PBE gives CePtSi [P-6m2] a net magnetic moment μ of 0.00 μB per atom.

r2SCAN+rVV10 gives CrTiO$_3$ [R-3] a largest local moment of 2.35 μB and a net magnetization of 0.00 T.

r2SCAN gives Zr$_2$Al [Cmmm] a net magnetic moment μ of 0.00 μB per atom.

r2SCAN+U predicts that ZnMn$_3$O$_4$ [P-43m] has a computed minimum direct band gap of 0.97 eV.